An O atom (of a hydroxyl; neighbours Zn at 2.05 Å (which has 4 O), In at 2.10 Å (6 O), In at 2.54 Å (6 O); H at 0.971 Å; 0.97 Å from the defect) at interstitial H (charge +1; as a hydroxyl; nearest metals Zn at 2.2 Å, Zn at 2.5 Å, In at 2.6 Å, In at 2.7 Å and Ga at 2.9 Å) in amorphous InGaZnO_x (In/Ga/Zn molar ratio 5/1/6) was studied in LAK with a full core hole on r²SCAN geometries (remark: such values missed their lab check; a learned potential made the glass), where its ΔE_onset (O K-edge XAS, relative to the same atom without the defect) equals 2.35 eV and its ΔE_centroid (O K-edge XAS, relative to the same atom without the defect) equals 0.75 eV.
a single Au adatom on Cu(100) was studied in PBEsol (remark: the same calculation in r2SCAN+rVV10 missed its lab check on barriers), where its lowest hopping diffusion barrier equals 0.615 eV and its E_a for exchange with a surface atom equals 0.959 eV.
Within RPBE on r²SCAN geometries, germanium replacing aluminum (GeAl) in CuAl₂ in I4/mcm (rich limits from the elemental reference phases or the onset of spontaneous vacancy formation, neglecting secondary compound phases) (remark: not checked against measurements) is found to have a Ge impurity formation energy in the Cu-rich limit, referenced to bulk Ge of 0.15 eV and a Ge impurity formation energy in the Al-rich limit, referenced to bulk Ge of 0.38 eV.
Cu in place of one Ir atom in the top plane of the Ir(111) surface was studied in rev-vdW-DF2 (remark: this method missed its lab check on pure metals), where its substitution energy of Cu for Ir relative to bulk Cu and bulk Ir equals 0.05 eV and its seg. energy (ref. like site at depth 4.4 Å, negative favors this site) equals -0.60 eV.
the gas-phase dissociative ionization e⁻ + SiEt2Cl → SiEt2⁺ + Cl + 2 e⁻ was studied in CCSD(T)//ωB97X-D3(BJ) (remark: not checked against measurements), where its thermodynamic threshold (T = 0 K) equals 11.38 eV.
Within r²SCAN-D4/SMD//B3LYP-D4 with no outer waters, [In(H₂O)₆]³⁺ + C₂H₂N₃⁻ ⇌ [In(C₂H₃N₃)(OH)(H₂O)₄]²⁺ + H₂O in water (ligand, in any protonation state: 1,2,3-triazole) (remark: the same calculation in ωB97M-V/SMD missed its lab check; the method's mean absolute error on like measurements is 8.8 log units) is found to have a log K for binding at 25 °C of 16.4.
Within B3LYP-D4/C-PCM, the InF₂(H₂O)-OIn(OH)₂(H₂O) cluster model of In₂O₃ at the second transition state of In–O cleavage by F⁻(aq) (3 further explicit waters, etchant at 1 mol/L, a path on which the metal first binds the new group; at this point: In-O breaks) is found to have an In–O_LG distance (LG: leaving group) of 3.231 Å and an imaginary frequency magnitude of 110 cm⁻¹.
Within HSE06 on r²SCAN+rVV10 geometries, wurtzite ZnO with Ca on 33.3% of the cation sites (stress-free, one quasi-random Zn32Ca16O48 cell, lowest unconstrained path found for polarization reversal in 48 formula units) (remark: not checked against measurements) is found to have a ferroelectric switching barrier of 34.6 meV per formula unit.
Within HSE06-D3//r²SCAN+rVV10, O₃/m-HfO₂(1̄11), hydroxylated (terminal OH: 2.3 nm⁻², bridging OH: 2.3 nm⁻², H₂O: 2.3 nm⁻²) (adsorbed without dissociation, 0.76/nm²) (remark: not checked against measurements) is found to have an E_slab+ads − E_slab − E_ads,free of -0.37 eV.
Within HSE06 on r²SCAN geometries, the I1 stacking fault on (0001) in GaN in P63mc (under 3% tensile strain along the plane's normal, counting the work against that constant stress) (remark: not checked against measurements) is found to have a fault energy per unit area of 28.0 mJ/m².
the gas-phase reaction ZnMe(NHiPr) → ZnMe(NH2) + propene was studied in PBE0-D3(BJ), where its transition-state imaginary wavenumber (magnitude) equals 1029 cm⁻¹, its d(C-H) of the breaking bond in the transition state equals 1.721 Å, its d(N-C) of the breaking bond in the transition state equals 1.553 Å and its transition-state N-H bond length (bond being formed) equals 1.146 Å.
Within RPBE//r²SCAN+rVV10, the reaction ZnEt2 → ZnEt* + Et* (dissociative adsorption) on bare Rh(111) (0.99 nm² cell) (remark: not checked against measurements; its electronic state is in doubt; r2SCAN+rVV10's magnetism here may be an artefact) is found to have an E_rxn (product vs. separated reactants) of -0.70 eV and an E(product, best site found) − E(separated reactants) of -0.93 eV.
Within rev-vdW-DF2, the reaction SiCl2N(CH3)2* → SiClN(CH3)2* + Cl* on Si-terminated tetragonal WSi2(112) (remark: this method missed its lab check) is found to have a reaction barrier measured from the adsorbed reactant of 0.23 eV.
Within rev-vdW-DF2, O2 adsorbed on bare TiN(100) (coverage 0.86 per nm², intact) is found to have a shortest O(adsorbate)-Ti(surface) bond length of 1.93 Å.
Within r²SCAN+rVV10, monoclinic P21/c ZrO₂ with 9.38% cation-site Pb doping and 4.69% of O sites vacant for charge compensation (stress-free, Zr₂₉Pb₃O₆₁ SQS supercell, one configuration) is found to have a ρ of 6.259 g/cm^3 and an effective polar optical phonon frequency of 324 cm⁻¹.
Within r²SCAN+rVV10, the reaction MoOCl3* + H2 → MoHOCl2* + HCl on amorphous SiO2 with 4.1 OH per nm², carrying the product of O-H* + MoOCl4 → O-MoOCl3* + HCl (1.45 nm² cell) (remark: one patch of a glass that a learned potential made; the slab has a lower form) is found to have a d_TS(H–Cl) of the bond formed in the reaction of 2.05 Å, a d_TS(Mo–H) of the bond formed in the reaction of 2.06 Å, a H-H distance at the transition state, for a bond that the reaction breaks of 0.79 Å, a d_TS(Mo–Cl) of the bond cleaved in the reaction of 2.45 Å, a lower limit of the transition-state imaginary frequency of 222 cm⁻¹ and a zero-point energy correction to the transition-state energy relative to the separated reactants of 0.13 eV.
Within HSE06 (relaxed in HSE06), F_O in a-InGaZnO₄ (cooling rate 3 K/ps) (O site with d(O–Zn) = 1.97 Å and d(O–In) = 2.10, 2.27, 2.45 Å in the defect-free cell) (remark: a learned potential made the glass; not checked against measurements; one site in one model; includes a lasting rearrangement of the glass) is found to have a (+/-) charge transition level below the CBM of -0.47 eV.
Within r2SCAN, an In atom (neighbours O at 2.11, 2.15, 2.16 and 2.17 Å; nearest metal Zn at 3.00 Å; 1.97 Å from the defect) with the most spin in its sphere at an O vacancy (charge +1; the missing O was bonded to 2 In and 2 Zn; nearest metals In at 2.0 Å, Zn at 2.3 Å, Zn at 2.5 Å, In at 2.7 Å and Zn at 3.2 Å) in a-InZnO (In:Zn = 1:2) (remark: not checked against measurements; a learned potential made the glass; it may ionize in a larger cell; this method's Ga and In couplings were 30 to 70% too small in two measured radicals; the isotropic part lacks core polarization; this form is never the stable one in HSE06) is found to have a ¹¹⁵In hyperfine tensor average (A_xx + A_yy + A_zz)/3 of 1911 MHz, a ¹¹⁵In A-tensor principal value (smallest by absolute value) of 1843 MHz, an intermediate-magnitude principal value of the ¹¹⁵In hyperfine tensor of 1847 MHz and a largest-magnitude eigenvalue of the In-115 hyperfine matrix of 2042 MHz.
a neutral Be atom interacting with a neutral Ba atom in vacuum (for the lowest state found, signed by the polarity of the barium end) was studied in scalar-relativistic r²SCAN, where its electric dipole moment at an internuclear distance of 0.125 Å equals 1.80 D, its electric dipole moment at an internuclear distance of 0.15 Å equals 2.21 D, its electric dipole moment at an internuclear distance of 0.2 Å equals -4.57 D, its electric dipole moment at an internuclear distance of 0.25 Å equals -4.31 D, its electric dipole moment at an internuclear distance of 0.3 Å equals 2.29 D and its electric dipole moment at an internuclear distance of 0.35 Å equals 2.13 D.
Within transition-state theory on rev-vdW-DF2//r²SCAN+rVV10, bis(ethylcyclopentadienyl)ruthenium adsorbed on a full inhibitor layer of bis(dimethylamino)dimethylsilane (bound by SiMe2(NMe2)2 + H* → SiC4H12N* + C2H7N; 3.1 per nm²), less one molecule per cell, on amorphous Ta₂O₅ with 4.7 OH per 100 Å² of surface (at a gas pressure of 10 Pa, in a 1.27 nm² simulation cell) (remark: not checked against measurements; one patch of a glass that a learned potential made; the slab has a lower form; with estimated vibrations) is found to have a log10 of the equilibrium site occupancy (fraction of sites) by the intact molecule at 250 °C, neglecting reactions of -8.7.
Indium replacing tantalum (InTa) in θ-TaN in P6̄m2 was studied in RPBE (remark: not checked against measurements), where its P_min, lowest principal value of the elastic dipole tensor P_ij (P > 0 for expansion) equals 8.9 eV, its second-largest principal component of the elastic dipole tensor (positive if the defect expands the lattice) equals 8.9 eV and its P_1 (elastic dipole principal values ordered P_1 ≥ P_2 ≥ P_3, positive for dilatation of the crystal) equals 13.2 eV.
Within PBE0-D3(BJ)//ωB97X-D3(BJ), the gas-phase ion-pair formation e⁻ + SnMe3(NHMe) → SnMe2(NHMe)⁺ + CH3⁻ + e⁻ (remark: not checked against measurements) is found to have a thermodynamic threshold (T = 0 K) of 8.85 eV.
Within RPBE on r²SCAN+rVV10 geometries, single Pd atom on freestanding 1H-MoS₂ monolayer with one S vacancy in the top S layer (remark: the same calculation in r2SCAN+rVV10 missed its lab check) is found to have a binding energy at the most stable site, relative to the free atom (positive = bound) of 3.20 eV, a transition-state energy for penetration relative to the free atom of 3.02 eV, an energy at the most stable site relative to an adatom on the pristine sheet of -1.68 eV and an energy of the penetration transition state referenced to the adatom on the pristine sheet of 4.54 eV.
Within r2SCAN, the Σ51 (117)[1-10] symmetric tilt grain boundary in CsCl-type RhAl (remark: not checked against measurements) is found to have a separation energy of 3.69 J/m².
indium-doped germanium (Fd-3m) with a substitutional dopant concentration of 8.1×10²⁰ cm⁻³ (1.85 at.%) (periodic dopants in the neutral charge state, undoped r2SCAN lattice vectors, spin-orbit effects omitted, bottom of the conduction band taken at L) was studied in HSE06 on r²SCAN geometries (remark: not checked against measurements), where its free-hole-to-acceptor ratio p/N_A equals 1.
Within a collision-limit estimate on ωB97M(2)//PBE0-D3(BJ), the gas-phase reaction CrF → Cr + F (remark: not checked against measurements) is found to have an upper-bound log10 k(p→∞) at 200 °C, with k in s⁻¹ of -38.8, an upper-bound log10 k(p→∞) at 300 °C, with k in s⁻¹ of -29.4 and an upper-bound log10 k(p→∞) at 400 °C, with k in s⁻¹ of -22.8.
the gas-phase dissociation BMeCl2⁻ → BCl2 + CH3⁻ was studied in ωB97M-V//ωB97X-D3(BJ) (remark: not checked against measurements; the ion is at best metastable), where its dissociation energy at 0 K equals 4.51 eV.
Within r²SCAN-D4//ωB97X-D3(BJ), the gas-phase dissociative electron attachment e⁻ + Se(iPr)Cl → SeCl⁻ + iPr (remark: not checked against measurements) is found to have a thermodynamic threshold (T = 0 K) of -0.01 eV.
Within r²SCAN+rVV10, lone Ir adatom on a suspended 1H-MoS₂ sheet, one layer thick, where the three S columns around one ring are vacant (remark: this method missed its lab check) is found to have a binding energy at the most stable site, relative to the free atom (positive = bound) of 7.00 eV, an energy at the most stable site relative to bulk Ir of 0.58 eV and an energy at the most stable site relative to an adatom on the pristine sheet of -3.80 eV.
Within r²SCAN ΔSCF on HSE06 geometries, a C atom (bonded to 4 Si at 1.72 to 1.85 Å; 7.1 Å from the defect's centre; 1.8 Å into the 4H-SiC from the interface at the Si face (0001) of 4H-SiC) at interstitial H (charge -1; 5.3 Å into the amorphous SiO2 from the interface at the Si face (0001) of 4H-SiC) in a stack of nitrided SiO₂/4H-SiC (polar faces) (remark: atoms' shifts narrowly missed their lab check; one small model of the interface; atoms move off their sites) is found to have a ΔBE(C 1s) vs. the interior average of defect-free 4H-SiC of -1.53 eV.
Within r²SCAN+rVV10, CH₄ adsorbed on amorphous Si₃N₄ with 4.3 NH₂ and 4.3 NH per nm² (adsorbed without dissociation, 0.86/nm²) (remark: one small patch, and a learned potential made the glass; the surface is metastable, as it has a lower form) is found to have a shortest nonbonded distance from H of the adsorbed species to Si of the substrate surface of 3.10 Å and a maximum change in C–H bond length upon adsorption of 0.002 Å.
MeSH adsorbed on bare Si(100), with buckled dimers (p(2×2)) (adsorbed without dissociation, 0.85/nm²) was studied in ωB97M-V//r²SCAN+rVV10 (remark: the same calculation in r2SCAN+rVV10 missed its lab check; at best metastable, as a reacted form is lower in r2SCAN+rVV10), where its E_slab+ads − E_slab − E_ads,free equals -1.31 eV.